Simulation summary

1. free-standing (010) slab of antipolar orthorhombic (Pbca) Hf$_{0.5}$Zr$_{0.5}$O$_2$ with 6 cation layers, planes indexed in a 10.0 × 5.2 × 5.1 Å lattice, alternating hafnium and zirconium planes, NH replacing oxygen at 2 site(s) per 51 Å² on each face: one-shot HSE06 on r²SCAN+rVV10 orbitals and geometries (remark: not checked against measurements; sensitive to the arrangement of H; the k-mesh can miss a band edge) depth of the valence band maximum below the higher of the two surface vacuum levels 7.32 eV, IP (surface with the lower vacuum level) 7.17 eV, electron affinity (EA) at the higher-vacuum-level face 2.89 eV, electron affinity χ at the face with the lower vacuum level 2.73 eV, calculated electronic band gap (counting any surface states) 4.43 eV